According to r2SCAN+rVV10, RbMo2O2F9 (space group P2/c) has a n(F 2p) per atom summed over filled states of 5.5 and an occupied F 2p band center relative to the valence band maximum of -1.82 eV.

At the r2SCAN level, BaRh2Al9 (space group P6/mmm) shows a n(Ba 5p) per atom summed over filled states of 5.9, a barycentre of the filled part of the Ba 5p band referenced to the Fermi energy of -14.04 eV, a n(Rh 4d) per atom summed over filled states of 8.5, a barycentre of the filled part of the Rh 4d band referenced to the Fermi energy of -3.90 eV, a n(Al 3p) per atom summed over filled states of 2.2 and a barycentre of the filled part of the Al 3p band referenced to the Fermi energy of -3.50 eV.